Simulation summary

| Crystal | Space group | System | expt. | Method | Result |
|---|---|---|---|---|---|
| PbCdSSe | P3m1, #156 | - | - | GGA-PBEsol | computed band gap E<sub>g</sub> 0.91 eV |
| SnVH<sub>3</sub> | Cmcm, #63 | - | - | optB88-vdW | average DOS within approximately ±0.2 eV of the Fermi level 0.381 states/eV per atom; spin polarization around the Fermi energy 40.59 %; highest spin moment of any atom 1.360 μ_B |
| NaCr2S4 | P2/m | - | - | r²SCAN | V/N 19.8 Å3/atom |
| InGaPAs | P3m1, #156 | +2.25% uniaxial strain along [0001], other dimensions held | - | PET-OMAD-S (machine-learned potential) | E<sub>strain</sub> 5.156 meV per atom; uniaxial normal stress (compression negative) 2.974 GPa |
| LiNbO3 | P4mm | - | LiNbO3 (R3c): smallest direct gap = 3.9 eV (single crystal, 298 K, direct transition) | B3LYP | computed minimum direct band gap 4.454 eV |
| GeSc<sub>4</sub>Te<sub>7</sub> | P-3m1, #164 | - | - | rev-vdW-DF2 | lattice parameter a 4.129 Å; cell length c 23.73 Å; crystallographic density D<sub>x</sub> 5.432 g cm⁻³; average nearest-neighbour interatomic distance 2.887 Å; smallest first-neighbour distance of tellurium 2.836 Å; longest Te bond length in the first coordination shell 3.052 Å |
| Mn<sub>3</sub>IrAl<sub>3</sub>Sn | P-6m2, #187 | - | - | GGA-PBE | V/N 14.3 Å3/atom |
| GeSb<sub>2</sub>Se<sub>2</sub>Te<sub>2</sub> | - | sheet | - | HSEsol | computed minimum direct band gap 0.827 eV |